Computed values

Si-terminated bare CoSi2(111) surface (outermost trilayer Si-Co-Si), surface Si atom (bonded to 3 Co and 2 Si, and to B of the adsorbate; level with the adsorbate-free surface's top heavy atom) beside reacted B2H6 (split into B2H5 (on Co and Si) and H (on Co)), coverage 0.91 × 10¹⁴ cm⁻² / r²SCAN+rVV10 (remark: other products may be lower) / shortest bond length Si-Co 2.23 Å / longest bond length Si-Co 2.34 Å / shortest bond length Si-Si 2.57 Å / longest bond length Si-Si 2.59 Å / bond length Si-B (to the adsorbate) 1.98 Å